First-principles data

Calculations on TaIr8 (I4/mmm) with GGA-PBEsol yield a formation energy from the elements of -0.25 eV/atom.

Calculations on a 2D slab of Zr2SeTe3 (P-3m1) (1-layer-thick film) with MS-B86bl (remark: doubtful: it includes the strain energy of another functional's geometry) yield a formation energy from the elements of -1.04 eV/atom.

With vdW-DF3-opt2, we obtain for RhAuSn2 (P-3m1) (remark: doubtful: it includes the strain energy of another functional's geometry) a formation energy from the elements of -0.32 eV/atom.

Calculations on La4InTe3 (I4/mmm) with HSE (remark: doubtful: it includes the strain energy of another functional's geometry) yield a formation energy from the elements of -1.54 eV/atom.

With SCAN+rVV10, we obtain for Rh3Sn4 (C2/m) (remark: doubtful: it includes the strain energy of another functional's geometry) a formation energy from the elements of -0.43 eV/atom.

Calculations on CaSbO4 (P-1) with r²SCAN yield a formation energy from the elements of -2.05 eV/atom.

With AM05, we obtain for CaFeCoC2 (I-4m2) (remark: doubtful: it includes the strain energy of another functional's geometry) a formation energy from the elements of -0.16 eV/atom.

With r²SCAN, we obtain for Pb5Se5S (C2/m) a formation energy from the elements of -0.50 eV/atom.